Computed values

Q: What does vdW-DF2 give for the CpHf(NMe2)3 + clean Ni(111) adsorption system (undissociated, 1.20 molecules/nm²) (remark: partly dissociated, with a bond stretched by over 18%)?
A: The shortest bond from adsorbate Hf to surface Ni is 2.77 Å.